DFT results

## Sc2GeO5 in C2/c
r2SCAN results
r2SCAN band gap without spin-orbit coupling: 5.04 eV

## Ag2CdGeTe2Se2 in C2
r²SCAN+rVV10 results
C44: 18.8 GPa
C55: 12.3 GPa
C66: 19.3 GPa
C15: -2.7 GPa
C25: 1.5 GPa
C35: 7.2 GPa

## SrCa2SbN in P4/mmm
r2SCAN results
valence-band separation Ev1 − Ev2: 0.08 eV

## ordered In0.5Ga1.5Sn in Cmmm
r2SCAN results
E_f: 0.18 eV atom⁻¹